Task: estimate the MACE-MPA-0 (machine-learned potential) result for BeTe2Zn (I-42d) (remark: without LO-TO splitting).
Answer: maximum zone-center phonon frequency (no LO-TO splitting) 478 cm^-1

Q: What does MACE-MPA-0 (machine-learned potential) give for Co4Rh5Zn (P4/mmm) (remark: without LO-TO splitting)?
A: The maximum zone-center phonon frequency (no LO-TO splitting) is 229 cm^-1.